Relaxed structures from a DFT study of these cases:
- N on Si's site with added H near the interface of SiO2 on Si(001) (model 3)
- N on Si's site near the interface of SiO2 on Si(001) (model 3)

They can include metastable forms and reference structures, such as a clean host or a free molecule. Learned potentials proposed many of the starting structures, and made any amorphous part.

A periodic cell (H7NO69Si132), relaxed in r2SCAN:
209
Lattice="10.8886 0 0 0 10.8886 0 0.5359 0.1607 30.0152" pbc="T T T"
O 2.783 8.219 0.167
O 8.293 2.733 0.259
Si 1.629 7.127 0.623
Si 3.902 9.342 0.644
Si 1.257 1.319 0.735
Si 4.375 4.136 0.653
Si 7.222 1.593 0.793
Si 9.407 3.804 0.846
Si 7.414 7.422 0.788
Si 9.108 9.142 0.768
Si 2.792 5.441 1.875
Si 2.798 0.065 1.985
Si 8.298 5.562 1.973
Si 0.055 8.236 1.982
Si 5.537 8.243 1.977
Si 5.652 2.808 2.076
Si 8.271 10.888 2.133
Si 10.897 2.644 2.202
Si 4.198 1.419 3.338
Si 1.455 4.117 3.347
Si 4.169 6.804 3.308
Si 6.953 4.224 3.408
Si 9.685 6.821 3.402
Si 1.404 9.605 3.358
Si 6.813 9.596 3.435
Si 9.588 1.323 3.571
Si 2.828 2.768 4.708
Si 2.766 8.191 4.673
Si 8.253 8.195 4.722
Si 5.497 0.078 4.774
Si 8.257 2.834 4.798
Si 0.131 5.465 4.774
Si 5.536 5.519 4.753
Si 0.099 10.871 4.847
Si 1.465 1.408 6.101
Si 6.88 1.454 6.094
Si 4.178 4.137 6.085
Si 1.437 6.85 6.147
Si 6.9 6.875 6.133
Si 4.121 9.552 6.051
Si 9.649 4.162 6.184
Si 9.582 9.527 6.159
Si 8.21 0.064 7.435
Si 5.517 8.269 7.43
Si 2.805 10.916 7.441
Si 10.996 2.736 7.492
Si 5.528 2.783 7.455
Si 2.845 5.495 7.474
Si 8.273 5.551 7.559
Si 10.908 8.168 7.567
Si 9.626 1.335 8.827
Si 4.147 1.424 8.774
Si 1.485 4.106 8.81
Si 6.943 4.083 8.82
Si 4.248 6.849 8.821
Si 1.48 9.523 8.809
Si 6.824 9.652 8.771
Si 9.6 6.845 9.095
H 7.949 8.467 9.816
Si 5.493 0.095 10.11
Si 8.295 2.712 10.201
Si 2.844 2.753 10.168
Si 11.043 5.404 10.226
Si 5.695 5.525 10.164
Si 2.857 8.178 10.185
Si 10.938 10.77 10.168
N 8.618 7.809 10.445
Si 9.566 9.194 11.418
Si 1.506 1.283 11.497
Si 6.88 1.351 11.523
Si 4.312 4.097 11.517
Si 1.566 6.73 11.543
Si 7.249 6.855 11.456
Si 4.236 9.579 11.502
Si 9.717 4.018 11.573
Si 5.722 8.213 12.71
Si 8.211 10.695 12.698
Si 10.997 8.007 12.845
Si 11.098 2.634 12.871
Si 2.975 5.409 12.898
Si 8.399 5.415 12.929
Si 2.879 10.889 12.931
Si 5.594 2.744 12.966
Si 9.624 1.177 13.98
Si 4.401 6.859 14.129
Si 1.465 9.397 14.105
Si 1.605 4.013 14.223
Si 6.999 4.125 14.318
Si 6.917 9.491 14.254
Si 4.222 1.39 14.364
Si 9.711 6.742 14.365
Si 8.412 2.586 15.436
Si 2.888 8.119 15.447
Si 10.914 10.689 15.375
Si 11.144 5.335 15.601
Si 5.817 5.728 15.643
Si 8.292 8.16 15.643
Si 5.602 10.877 15.656
Si 3.08 2.942 15.763
O 1.077 0.854 16.066
Si 10.118 3.573 16.729
Si 4.021 9.59 16.849
Si 7.295 1.125 16.894
Si 4.256 4.607 16.859
Si 1.838 6.534 16.865
Si 9.429 9.728 16.904
Si 0.841 1.964 17.223
O 2.357 2.562 17.244
Si 6.945 7.107 17.264
O 3.056 5.589 17.425
O 8.374 10.886 17.42
H 3.086 10.508 17.557
H 9.631 3.937 18.071
O 5.06 4.006 18.142
O 6.802 2 18.181
O 1.112 7.227 18.152
O 10.002 8.974 18.245
Si 5.388 8.517 18.367
O 11.218 1.17 18.538
Si 6.355 3.391 18.876
O 7.596 4.444 18.927
O 9.612 6.405 18.942
Si 10.659 7.656 18.938
Si 8.03 6.009 19.139
O 5.986 9.807 19.217
O 4.763 7.505 19.51
Si 10.947 1.204 20.129
O 5.89 3.078 20.375
O 11.09 8.093 20.436
O 9.358 1.153 20.502
O 0.705 2.572 20.661
O 7.763 6.322 20.727
Si 5.666 10.381 20.707
O 0.727 10.742 20.743
O 4.678 0.768 20.757
O 3.292 2.96 20.987
Si 4.569 7.648 21.119
Si 4.745 2.322 21.221
O 7.059 10.865 21.341
O 1.607 4.942 21.409
Si 10.958 9.402 21.383
O 3.046 7.246 21.483
O 4.939 9.178 21.525
Si 8.617 0.216 21.613
Si 1.816 3.322 21.556
O 9.372 9.672 21.614
O 5.53 6.654 21.945
Si 7.029 6.103 22.165
Si 2.342 6.056 22.326
O 6.998 4.545 22.627
O 5.227 2.509 22.758
O 0.79 9.139 22.794
O 8.761 0.912 23.057
O 1.573 2.785 23.057
O 3.49 5.238 23.122
O 1.353 6.675 23.438
O 7.702 6.96 23.366
Si 6.218 3.489 23.591
H 2.006 3.207 23.806
Si 0.663 8.037 23.967
O 10.017 7.713 24.263
O 7.234 2.554 24.427
Si 8.104 1.192 24.5
O 5.351 4.341 24.664
Si 3.936 5.111 24.661
Si 8.57 7.211 24.712
O 7.184 10.804 24.935
O 2.755 4.212 25.328
O 4.066 6.568 25.333
O 1.343 8.595 25.304
O 9.331 1.431 25.524
O 8.691 5.81 25.532
O 7.95 8.368 25.673
O 5.431 8.835 25.739
Si 6.878 9.559 25.938
H 2.801 10.586 25.869
O 0.751 2.709 26.163
Si 4.54 7.661 26.434
Si 2.125 9.423 26.453
Si 10.153 2.241 26.648
Si 2.03 3.579 26.627
O 9.339 3.608 26.992
Si 8.953 5.188 27.006
O 3.236 8.389 27.067
O 3.106 2.623 27.357
O 5.278 4.161 27.437
O 6.919 10.189 27.44
O 5.399 6.841 27.548
O 1.624 4.795 27.604
O 1.076 9.947 27.575
O 10.172 6.03 27.696
O 5.364 1.455 27.76
O 10.352 1.2 27.88
O 7.595 5.361 27.86
Si 4.557 2.827 28.036
Si 6.01 5.452 28.122
Si 6.139 0.236 28.51
Si 0.564 5.537 28.57
Si 11.013 10.778 28.588
O 9.892 9.775 29.205
O 1.354 6.739 29.307
O 5.079 10.198 29.315
H 7.657 7.351 29.369
O 7.194 0.933 29.511
O 4.399 3.126 29.622
O 10.89 4.459 29.627
O 5.739 5.375 29.725
H 2.311 2.44 29.771
O 0.953 0.361 29.89

A periodic cell (H7NO69Si132), relaxed in r2SCAN:
209
Lattice="10.8886 0 0 0 10.8886 0 0.5359 0.1607 30.0152" pbc="T T T"
O 2.848 8.161 0.167
O 8.351 2.674 0.265
Si 4.443 4.085 0.647
Si 1.695 7.069 0.626
Si 3.966 9.284 0.645
Si 1.324 1.256 0.736
Si 7.279 1.533 0.794
Si 7.504 7.337 0.791
Si 9.188 9.067 0.765
Si 9.468 3.741 0.852
Si 2.864 5.382 1.865
Si 8.364 5.477 2.005
Si 0.14 8.175 2.002
Si 5.626 8.179 1.951
Si 2.862 10.886 1.998
Si 5.711 2.745 2.082
Si 8.332 10.805 2.11
Si 0.077 2.58 2.195
Si 1.528 4.053 3.328
Si 4.285 6.729 3.273
Si 4.263 1.354 3.353
Si 7.029 4.11 3.447
Si 9.751 6.762 3.404
Si 1.514 9.524 3.395
Si 6.876 9.534 3.435
Si 9.671 1.211 3.531
Si 2.889 2.709 4.708
Si 0.207 5.398 4.744
Si 2.949 8.116 4.67
Si 8.312 8.141 4.723
Si 8.333 2.649 4.798
Si 5.611 5.446 4.754
Si 0.173 10.8 4.848
Si 5.569 10.899 4.801
Si 1.539 1.337 6.102
Si 9.721 4.021 6.087
Si 4.253 4.063 6.085
Si 1.585 6.781 6.05
Si 6.984 6.794 6.132
Si 4.262 9.486 6.143
Si 6.953 1.31 6.192
Si 9.664 9.447 6.16
Si 2.899 5.424 7.447
Si 8.381 5.4 7.42
Si 0.185 8.067 7.42
Si 0.176 2.683 7.468
Si 5.601 2.73 7.48
Si 2.861 10.851 7.466
Si 5.668 8.161 7.564
Si 8.312 10.791 7.581
Si 4.229 1.347 8.787
Si 9.652 1.37 8.838
Si 1.563 4.03 8.799
Si 6.973 4.122 8.807
Si 9.773 6.696 8.755
Si 4.21 6.821 8.83
Si 1.446 9.5 8.795
Si 6.976 9.484 9.103
H 8.606 7.832 9.809
Si 0.191 5.372 10.11
Si 5.532 0.057 10.223
Si 2.902 2.697 10.169
Si 8.281 2.752 10.2
Si 5.667 5.557 10.16
Si 2.819 8.193 10.181
Si 10.909 10.799 10.166
N 7.95 8.485 10.443
Si 9.325 9.442 11.423
Si 1.443 1.343 11.495
Si 9.668 4.138 11.52
Si 4.258 4.156 11.519
Si 1.453 6.778 11.494
Si 6.996 7.109 11.451
Si 4.117 9.632 11.546
Si 6.835 1.465 11.571
Si 10.815 8.087 12.729
Si 11.019 2.737 12.839
Si 8.312 5.6 12.814
Si 5.53 8.302 12.826
Si 8.131 10.883 12.826
Si 2.877 5.484 12.869
Si 2.773 0.078 12.952
Si 5.521 2.839 12.992
Si 9.567 1.339 14.046
Si 1.314 9.456 14.044
Si 1.537 4.077 14.202
Si 4.249 6.915 14.182
Si 6.947 4.266 14.265
Si 9.624 6.828 14.332
Si 6.821 9.579 14.29
Si 4.151 1.454 14.374
Si 2.738 8.207 15.443
Si 10.835 10.776 15.371
Si 8.327 2.735 15.467
Si 11.065 5.404 15.564
Si 5.737 5.802 15.637
Si 8.217 8.236 15.642
Si 5.504 10.946 15.695
Si 3.008 3.015 15.752
O 1.042 0.886 16.081
Si 10.068 3.655 16.748
Si 1.747 6.6 16.844
Si 7.209 1.214 16.893
Si 4.184 4.673 16.854
Si 3.912 9.643 16.867
Si 9.353 9.809 16.9
Si 0.783 2.017 17.216
O 2.29 2.636 17.235
Si 6.871 7.171 17.251
O 8.305 0.092 17.401
O 2.983 5.67 17.395
H 2.999 10.554 17.613
H 9.656 4.036 18.112
O 4.967 4.069 18.149
O 1.025 7.277 18.138
O 6.71 2.058 18.196
O 9.931 9.053 18.241
Si 5.312 8.554 18.362
O 11.162 1.232 18.536
Si 6.269 3.457 18.877
O 7.518 4.5 18.895
O 9.528 6.477 18.917
Si 10.58 7.722 18.923
Si 7.954 6.063 19.123
O 5.92 9.846 19.202
O 4.741 7.525 19.521
Si 10.901 1.241 20.128
O 5.816 3.155 20.382
O 11.034 8.136 20.419
O 9.314 1.176 20.5
O 0.654 2.606 20.675
O 7.716 6.343 20.721
Si 5.63 10.409 20.702
O 0.69 10.778 20.73
O 4.657 0.805 20.756
O 3.241 2.96 21.038
Si 4.553 7.67 21.132
Si 4.71 2.352 21.238
O 7.032 10.873 21.332
O 1.58 4.965 21.412
Si 10.932 9.436 21.378
O 3.032 7.259 21.491
O 4.907 9.207 21.526
Si 8.584 0.24 21.617
Si 1.763 3.345 21.579
O 9.351 9.704 21.637
O 5.517 6.691 21.975
Si 7.012 6.116 22.172
Si 2.329 6.067 22.33
O 6.986 4.554 22.629
O 5.225 2.514 22.767
O 0.796 9.159 22.77
O 8.726 0.943 23.056
O 1.488 2.827 23.081
O 3.473 5.239 23.123
O 1.345 6.691 23.442
O 7.723 6.954 23.365
Si 6.216 3.495 23.599
H 1.95 3.227 23.826
Si 0.674 8.067 23.954
O 10.027 7.759 24.258
Si 8.093 1.196 24.513
O 7.221 2.56 24.452
O 5.348 4.353 24.664
Si 3.925 5.104 24.659
Si 8.597 7.209 24.705
O 7.186 10.794 24.942
O 2.76 4.183 25.323
O 4.052 6.557 25.341
O 1.379 8.626 25.277
O 9.331 1.42 25.53
O 8.76 5.806 25.517
O 7.96 8.348 25.675
O 5.444 8.812 25.745
Si 6.891 9.539 25.938
H 2.863 10.585 25.876
O 0.778 2.66 26.178
Si 4.549 7.64 26.441
Si 2.162 9.428 26.442
Si 2.056 3.541 26.63
Si 10.17 2.214 26.655
O 9.376 3.595 26.989
Si 8.995 5.176 26.994
O 3.25 8.377 27.071
O 3.145 2.593 27.352
O 5.317 4.126 27.427
O 6.952 10.153 27.444
O 1.654 4.757 27.604
O 5.404 6.808 27.55
O 1.106 9.951 27.553
O 5.402 1.416 27.748
O 10.209 6.007 27.708
O 7.622 5.355 27.82
O 10.355 1.168 27.889
Si 4.6 2.791 28.025
Si 6.042 5.422 28.107
Si 6.174 0.203 28.51
Si 0.601 5.501 28.576
Si 11.043 10.752 28.585
O 9.952 9.717 29.204
O 1.401 6.695 29.316
O 5.116 10.165 29.318
H 7.76 7.252 29.372
O 7.232 0.899 29.506
O 4.461 3.08 29.615
O 10.93 4.416 29.627
O 5.801 5.327 29.716
H 2.403 2.367 29.778
O 0.994 0.327 29.883

A periodic cell (H7NO69Si132, charge +1, net moment 1 μB), relaxed in r2SCAN:
209
Lattice="10.8886 0 0 0 10.8886 0 0.5359 0.1607 30.0152" pbc="T T T"
O 2.79 8.211 0.167
O 8.3 2.727 0.255
Si 4.38 4.13 0.64
Si 1.635 7.119 0.61
Si 3.908 9.336 0.631
Si 1.261 1.308 0.725
Si 7.229 1.586 0.778
Si 9.416 3.796 0.835
Si 7.421 7.412 0.781
Si 9.114 9.134 0.759
Si 2.796 5.433 1.864
Si 2.806 0.057 1.976
Si 8.306 5.551 1.967
Si 0.064 8.228 1.974
Si 5.542 8.235 1.965
Si 5.659 2.799 2.064
Si 8.278 10.883 2.122
Si 10.905 2.637 2.194
Si 4.204 1.414 3.326
Si 1.462 4.111 3.338
Si 4.176 6.793 3.295
Si 1.417 9.598 3.349
Si 6.959 4.21 3.399
Si 9.694 6.812 3.39
Si 6.819 9.59 3.419
Si 9.597 1.315 3.559
Si 2.835 2.761 4.699
Si 5.538 5.503 4.739
Si 2.776 8.177 4.665
Si 8.258 8.189 4.702
Si 5.505 0.07 4.762
Si 8.27 2.823 4.791
Si 0.138 5.458 4.765
Si 0.113 10.868 4.833
Si 4.121 9.557 6.041
Si 1.473 1.404 6.094
Si 6.876 1.452 6.085
Si 4.182 4.128 6.078
Si 1.445 6.84 6.138
Si 6.915 6.857 6.107
Si 9.6 9.51 6.134
Si 9.658 4.154 6.175
Si 8.271 0.082 7.412
Si 5.498 8.21 7.405
Si 2.807 10.911 7.441
Si 11.007 2.735 7.485
Si 5.534 2.78 7.455
Si 2.846 5.484 7.466
Si 8.271 5.537 7.544
Si 10.923 8.17 7.552
Si 6.694 9.784 8.625
Si 4.145 1.425 8.768
Si 9.642 1.353 8.842
Si 1.484 4.107 8.81
Si 6.942 4.084 8.82
Si 4.23 6.834 8.835
Si 1.479 9.524 8.81
Si 9.6 6.846 9.062
H 7.956 8.45 9.806
Si 5.475 0.114 10.164
Si 8.295 2.724 10.204
Si 2.844 2.753 10.177
Si 11.039 5.41 10.228
Si 5.685 5.515 10.166
Si 2.847 8.178 10.187
Si 10.949 10.781 10.172
N 8.579 7.852 10.411
Si 9.563 9.224 11.426
Si 1.506 1.292 11.511
Si 6.893 1.373 11.542
Si 4.305 4.098 11.53
Si 1.558 6.735 11.549
Si 7.217 6.859 11.465
Si 4.217 9.567 11.52
Si 9.713 4.027 11.58
Si 5.709 8.22 12.735
Si 8.204 10.709 12.721
Si 10.986 8.011 12.849
Si 11.095 2.645 12.881
Si 2.966 5.413 12.906
Si 8.396 5.427 12.935
Si 2.873 10.896 12.946
Si 5.589 2.752 12.983
Si 9.625 1.189 13.995
Si 4.391 6.855 14.146
Si 1.456 9.403 14.112
Si 1.601 4.019 14.237
Si 6.994 4.136 14.329
Si 6.912 9.497 14.271
Si 4.22 1.394 14.378
Si 9.703 6.751 14.377
Si 8.409 2.597 15.448
Si 10.912 10.697 15.388
Si 2.879 8.123 15.455
Si 11.137 5.341 15.61
Si 5.814 5.734 15.659
Si 8.288 8.168 15.657
Si 5.595 10.881 15.671
Si 3.077 2.948 15.776
O 1.077 0.869 16.06
Si 10.118 3.577 16.743
Si 7.289 1.133 16.905
Si 4.253 4.612 16.875
Si 1.831 6.54 16.876
Si 4.013 9.593 16.859
Si 9.427 9.736 16.92
Si 0.84 1.964 17.236
O 2.356 2.565 17.252
Si 6.942 7.114 17.277
O 3.05 5.595 17.428
O 8.371 10.896 17.422
H 3.072 10.516 17.553
H 9.625 3.942 18.081
O 6.795 2.009 18.185
O 5.055 4.011 18.153
O 1.107 7.236 18.156
O 9.999 8.979 18.252
Si 5.381 8.521 18.381
O 11.211 1.157 18.536
Si 6.352 3.397 18.891
O 7.593 4.45 18.922
O 9.609 6.41 18.941
Si 10.655 7.662 18.952
Si 8.03 6.011 19.15
O 5.977 9.817 19.217
O 4.763 7.504 19.516
Si 10.948 1.202 20.134
O 5.892 3.084 20.386
O 11.088 8.097 20.445
O 9.36 1.152 20.503
O 0.713 2.576 20.642
O 7.761 6.322 20.732
Si 5.665 10.385 20.715
O 0.732 10.742 20.747
O 4.681 0.774 20.763
O 3.294 2.965 20.987
Si 4.567 7.648 21.129
Si 4.745 2.326 21.233
O 7.064 10.862 21.339
O 1.607 4.944 21.404
Si 10.962 9.406 21.396
O 3.044 7.247 21.486
O 4.939 9.18 21.527
Si 8.619 0.22 21.62
Si 1.816 3.325 21.551
O 9.377 9.678 21.626
O 5.532 6.656 21.95
Si 7.029 6.102 22.174
Si 2.34 6.055 22.327
O 7 4.544 22.631
O 5.226 2.512 22.768
O 0.798 9.14 22.803
O 1.563 2.782 23.048
O 8.758 0.924 23.059
O 3.49 5.236 23.121
O 1.35 6.671 23.438
O 7.709 6.961 23.367
Si 6.22 3.492 23.6
H 1.999 3.199 23.799
Si 0.668 8.034 23.973
O 10.021 7.714 24.27
O 7.232 2.556 24.439
Si 8.101 1.192 24.503
O 5.354 4.35 24.668
Si 3.934 5.109 24.66
Si 8.575 7.209 24.713
O 7.182 10.8 24.929
O 2.759 4.199 25.322
O 4.053 6.564 25.341
O 1.352 8.584 25.311
O 9.325 1.422 25.534
O 8.694 5.806 25.533
O 7.951 8.363 25.676
O 5.431 8.829 25.731
Si 6.878 9.553 25.929
H 2.804 10.586 25.865
O 0.751 2.699 26.16
Si 4.54 7.659 26.432
Si 2.132 9.422 26.452
Si 10.153 2.236 26.648
Si 2.03 3.571 26.619
O 9.346 3.605 26.998
Si 8.953 5.183 27.004
O 3.245 8.394 27.075
O 3.102 2.617 27.361
O 5.274 4.16 27.438
O 6.919 10.181 27.434
O 5.403 6.842 27.547
O 1.623 4.789 27.594
O 1.085 9.945 27.578
O 10.168 6.027 27.704
O 5.368 1.454 27.756
O 10.357 1.2 27.888
O 7.596 5.353 27.862
Si 4.556 2.823 28.029
Si 6.011 5.45 28.114
Si 6.143 0.232 28.497
Si 0.567 5.532 28.559
Si 11.017 10.774 28.583
O 9.896 9.768 29.203
O 1.359 6.734 29.301
O 5.083 10.198 29.313
H 7.667 7.336 29.364
O 7.2 0.923 29.504
O 4.402 3.117 29.62
O 10.906 4.456 29.63
O 5.741 5.374 29.722
H 2.317 2.426 29.761
O 0.949 0.347 29.899

A periodic cell (H7NO69Si132, charge +1, net moment 1 μB), relaxed in r2SCAN:
209
Lattice="10.8886 0 0 0 10.8886 0 0.5359 0.1607 30.0152" pbc="T T T"
O 2.84 8.167 0.166
O 8.343 2.681 0.261
Si 4.434 4.088 0.635
Si 1.685 7.074 0.612
Si 3.958 9.292 0.633
Si 1.314 1.261 0.726
Si 7.272 1.539 0.782
Si 9.461 3.748 0.84
Si 7.494 7.344 0.783
Si 9.178 9.074 0.757
Si 2.854 5.388 1.854
Si 5.614 8.186 1.944
Si 8.355 5.483 1.994
Si 0.132 8.182 1.99
Si 2.855 10.894 1.988
Si 5.703 2.75 2.072
Si 8.324 10.815 2.104
Si 0.069 2.589 2.186
Si 4.257 1.36 3.344
Si 1.521 4.059 3.319
Si 4.27 6.734 3.262
Si 7.019 4.117 3.435
Si 9.744 6.768 3.389
Si 1.506 9.533 3.382
Si 6.865 9.542 3.423
Si 9.663 1.224 3.525
Si 2.882 2.716 4.699
Si 0.197 5.406 4.733
Si 5.595 5.447 4.739
Si 2.939 8.129 4.661
Si 8.306 8.146 4.703
Si 8.32 2.66 4.793
Si 0.171 10.813 4.836
Si 5.562 10.905 4.792
Si 1.585 6.776 6.039
Si 1.535 1.344 6.096
Si 9.726 4.024 6.08
Si 4.245 4.066 6.079
Si 6.964 6.809 6.104
Si 4.254 9.495 6.134
Si 9.649 9.463 6.135
Si 6.943 1.315 6.184
Si 2.897 5.429 7.447
Si 8.318 5.382 7.396
Si 0.205 8.124 7.395
Si 0.171 2.685 7.469
Si 5.59 2.729 7.474
Si 5.655 8.159 7.549
Si 2.861 10.861 7.46
Si 8.315 10.804 7.566
Si 9.9 6.564 8.61
Si 4.23 1.345 8.787
Si 9.654 1.369 8.839
Si 1.564 4.029 8.794
Si 6.956 4.103 8.822
Si 4.211 6.819 8.83
Si 1.464 9.514 8.81
Si 6.979 9.482 9.071
H 8.595 7.83 9.793
Si 2.904 2.696 10.178
Si 8.282 2.741 10.204
Si 0.207 5.356 10.165
Si 5.656 5.546 10.164
Si 2.831 8.192 10.184
Si 10.919 10.809 10.171
Si 5.538 10.94 10.226
N 7.995 8.442 10.408
Si 9.353 9.436 11.428
Si 1.451 1.345 11.509
Si 4.258 4.149 11.532
Si 9.655 4.119 11.54
Si 1.473 6.791 11.513
Si 7 7.079 11.459
Si 6.839 1.458 11.576
Si 4.126 9.628 11.552
Si 8.317 5.587 12.839
Si 10.829 8.081 12.752
Si 5.543 8.298 12.83
Si 8.133 10.871 12.827
Si 11.027 2.732 12.856
Si 2.884 5.478 12.885
Si 2.784 0.075 12.962
Si 5.526 2.831 13.002
Si 9.574 1.325 14.051
Si 1.329 9.456 14.059
Si 1.54 4.076 14.22
Si 4.264 6.907 14.191
Si 6.946 4.255 14.284
Si 9.63 6.824 14.349
Si 6.832 9.572 14.3
Si 4.158 1.451 14.386
Si 10.844 10.771 15.385
Si 8.335 2.723 15.472
Si 2.752 8.201 15.45
Si 11.068 5.4 15.581
Si 5.746 5.8 15.653
Si 8.225 8.233 15.656
Si 5.511 10.941 15.702
Si 3.015 3.011 15.768
O 1.047 0.897 16.074
Si 10.071 3.647 16.758
Si 7.214 1.208 16.904
Si 4.19 4.671 16.87
Si 1.753 6.599 16.858
Si 3.92 9.641 16.874
Si 9.363 9.807 16.917
Si 0.789 2.011 17.229
O 2.295 2.632 17.245
Si 6.879 7.169 17.266
O 2.987 5.666 17.401
O 8.311 10.978 17.405
H 3 10.557 17.602
H 9.644 4.029 18.116
O 1.032 7.284 18.143
O 6.715 2.061 18.196
O 4.976 4.069 18.158
O 9.936 9.048 18.251
Si 5.317 8.555 18.376
O 11.162 1.212 18.534
Si 6.278 3.456 18.89
O 7.526 4.499 18.895
O 9.538 6.473 18.919
Si 10.588 7.72 18.94
Si 7.966 6.058 19.137
O 5.92 9.852 19.203
O 4.743 7.524 19.523
Si 10.908 1.236 20.133
O 5.829 3.15 20.391
O 11.04 8.134 20.432
O 9.322 1.176 20.503
O 0.669 2.606 20.654
O 7.722 6.342 20.727
Si 5.633 10.412 20.709
O 0.699 10.775 20.735
O 4.66 0.808 20.761
O 3.25 2.97 21.031
Si 4.552 7.67 21.138
Si 4.713 2.354 21.246
O 7.038 10.872 21.33
O 1.581 4.966 21.409
Si 10.938 9.438 21.391
O 3.031 7.259 21.49
O 4.91 9.207 21.525
Si 8.588 0.242 21.622
Si 1.769 3.347 21.571
O 9.357 9.706 21.642
O 5.519 6.689 21.973
Si 7.012 6.116 22.179
Si 2.328 6.068 22.33
O 6.987 4.555 22.633
O 5.224 2.518 22.774
O 0.799 9.159 22.783
O 8.726 0.949 23.058
O 1.491 2.818 23.069
O 3.475 5.24 23.12
O 1.347 6.689 23.445
O 7.722 6.959 23.366
Si 6.216 3.499 23.606
H 1.948 3.218 23.817
Si 0.674 8.062 23.962
O 10.027 7.751 24.264
Si 8.089 1.198 24.514
O 7.22 2.563 24.459
O 5.349 4.36 24.669
Si 3.923 5.107 24.658
Si 8.594 7.21 24.708
O 7.181 10.796 24.938
O 2.759 4.181 25.318
O 4.042 6.557 25.345
O 1.374 8.617 25.29
O 9.324 1.417 25.537
O 8.746 5.805 25.52
O 7.958 8.35 25.677
O 5.441 8.813 25.739
Si 6.887 9.539 25.931
H 2.853 10.588 25.874
O 0.771 2.662 26.173
Si 4.545 7.643 26.438
Si 2.16 9.429 26.444
Si 2.049 3.542 26.621
Si 10.165 2.216 26.653
O 9.372 3.596 26.996
Si 8.986 5.176 26.993
O 3.252 8.385 27.077
O 3.133 2.596 27.355
O 5.306 4.131 27.43
O 6.946 10.153 27.439
O 5.403 6.815 27.55
O 1.646 4.76 27.597
O 1.108 9.951 27.563
O 5.396 1.423 27.745
O 10.197 6.011 27.711
O 7.617 5.352 27.831
O 10.355 1.176 27.894
Si 4.59 2.795 28.02
Si 6.035 5.428 28.103
Si 6.169 0.207 28.498
Si 0.594 5.505 28.564
Si 11.038 10.756 28.582
O 9.941 9.723 29.202
O 1.393 6.701 29.308
O 5.11 10.174 29.315
H 7.748 7.26 29.366
O 7.226 0.899 29.503
O 4.452 3.079 29.614
O 10.934 4.425 29.63
O 5.79 5.335 29.716
H 2.389 2.371 29.767
O 0.977 0.324 29.895
